DFT results

Si(100)-(2×1), with one H on each dimer atom, C atom (in C11H21O2; bonded to 2 C and O) of reacted 2,2,6,6-tetramethyl-3,5-heptanedione (enol) (turned into C11H21O2 (with H from the slab, on Si)), coverage 0.42 per nm²; r2SCAN+rVV10 (remark: other products may be lower); minimum bond distance r_min(C–C): 1.34 Å; longest C-C bond distance: 1.51 Å; bonded C–O distance: 1.36 Å; vertical position with respect to the top non-H surface atom prior to adsorption: 3.7 Å
isolated B adatom on Ru(0001); RPBE (remark: not checked against measurements); energy of adsorption from the free atom (negative for stable adsorption): -6.002 eV
hydroxylated α-cristobalite SiO2(101) with 4.9 single silanols per nm², reaction O-HfCl3* + N2H4 → O-HfCl2(NHNH2)* + HCl (co-reactant's ligand exchange; following O-H* + HfCl4 → O-HfCl3* + HCl; the grafted Hf is bonded to one O and one OH of the surface), in-plane supercell area 1.63 nm²; r2SCAN+rVV10; ΔZPE_ads before reaction: 0.10 eV; zero-point energy correction to the reaction energy from the separated reactants to the separated products: -0.12 eV
Ir (Fm-3m, cubic), free-standing (110) slab, 1.09 nm thick,, 8-atomic-layer slab, ordered F adsorption on the top side at a coverage of 9.5 × 10¹⁴ atoms/cm², conduction along [1-10] at 300 K; PBEsol on rescaled r2SCAN geometries (remark: not checked against measurements; functionals differ widely on its moments); Sharvin conductance per unit width with EF shifted by -0.2 eV: 17.4 G₀/nm; Sharvin conductance per unit width with EF shifted by -0.1 eV: 17.3 G₀/nm; Sharvin conductance per unit width with EF shifted by +0.1 eV: 18.9 G₀/nm; Sharvin conductance per unit width with EF shifted by +0.2 eV: 19.8 G₀/nm
polar orthorhombic (Pca21) ZrO2 with Gd on 6.25% of the cation sites and compensating vacancies on 1.56% of the O sites, fully relaxed (zero stress), one Zr30Gd2O63 SQS realization, single ferroelectric domain, Voigt axes 1 ∥ long lattice vector and 3 ∥ P counted from fluorite; r2SCAN+rVV10 (remark: not checked against measurements); elastic modulus C11: 354 GPa; elastic modulus C22: 378 GPa; elastic modulus C33: 381 GPa; elastic modulus C23: 132 GPa; elastic modulus C13: 117 GPa; elastic modulus C12: 147 GPa
amorphous Si3N4 with 4.3 NH2 and 4.3 NH per 100 Å² of surface, HfCl4 adsorbed on a full inhibitor layer of acetylacetone (enol) (bound by Hacac + NH2* → C5H7O2* + NH3; 3.4 per nm²), in-plane cell area 1.16 nm²; rev-vdW-DF2//r2SCAN+rVV10 (remark: not checked against measurements; one patch of a glass that a learned potential made; the slab has a lower form); molecular adsorption energy (negative if bound): -1.29 eV
amorphous-phase InGaZnO4, O atom (neighbours Ga at 1.81 Å (which has 4 O), In at 2.07 Å (5 O), In at 2.11 Å (5 O); 3.23 Å from the defect) at an O vacancy (charge +1; the missing O was bonded to 2 In and 1 Ga; nearest metals In at 1.9 Å, In at 2.0 Å, Ga at 2.6 Å, Ga at 2.7 Å and In at 3.5 Å); LAK on r2SCAN geometries (remark: not checked against measurements; a learned potential made the glass); contact hyperfine parameter for O-17: -35.7 MHz; smallest-magnitude principal component of the oxygen-17 hyperfine interaction: -25.2 MHz; principal value of A(¹⁷O) with the second-largest magnitude: -25.3 MHz; largest-magnitude principal component of the oxygen-17 hyperfine interaction: -56.7 MHz
elementary step *CHNH → *CNH + *H on the Ni/Si-terminated (010) facet of NiSi in the cell setting with b < a < c; rev-vdW-DF2; carbon-hydrogen distance in the activated complex (bond being broken): 1.69 Å; TS imaginary mode frequency with a frozen slab (absolute value): 946 1/cm; net Bader charge on the adsorbate in the activated complex: -1.58 e; ΔE_ZPE‡ for the forward reaction: -0.17 eV